Computed values

| crystal | space group | system | expt. | method | result |
|---|---|---|---|---|---|
| NCl | P-1, No. 2 | - | - | DD-RSH-CAM | calculated E_g^dir 7.499 eV |
| CH₃Cl | P2₁/c, No. 14 | - | - | DD-r2SCANH | calculated E_g^dir 9.437 eV |
| CH₄ (methane) | I-43m, No. 217 | - | - | vdW-DF | calculated E_g^dir 7.723 eV |
| C₃H₃N₇S₃ | P-1, No. 2 | P = 4.5 GPa | - | HISS | calculated E_g^dir 1.467 eV |
| Ca₂GeF₈ | C2/m, No. 12 | - | - | WC | calculated E_g^dir 5.332 eV |
| ZrGeO₄ (zirconium orthogermanate) | Cmmm, No. 65 | - | - | PBEsol | calculated E_g^dir 1.344 eV |
| Cu₄Zn₂SiGeS₈ | C2, No. 5 | +3% uniaxial strain parallel to [010] | - | PBEsol+D3(BJ) | calculated E_g^dir 0.898 eV |
| Mo₃Se₄Te₂ | P3m1, No. 156 | - | - | HSE06+D3(BJ) | calculated E_g^dir 1.010 eV |
| Mg3P2 | C2/m | -0.8% biaxial strain in the (001) plane | unstrained Mg3P2 (Ia-3): band gap = 1.6 eV (approximate value) | DD-PBE0 | calculated E_g^dir 2.419 eV |
| ordered Hg₀.₄Zn₀.₆S | R3m, No. 160 | -3% uniaxial strain parallel to [1-100] | - | HSE06 | calculated E_g^dir 1.535 eV; strain energy per atom 4.298 meV atom⁻¹; uniaxial stress (+ tensile, − compressive) -1.969 GPa |
| TiSn3S6Se2 | R-3m | - | - | HSE06 | calculated E_g^dir 1.242 eV; median optical excitation energy 5.066 eV |
| AgZn₂ScSe₄ (silver zinc scandium selenide) | Pm, No. 6 | - | - | revM11 | calculated E_g^dir 6.415 eV |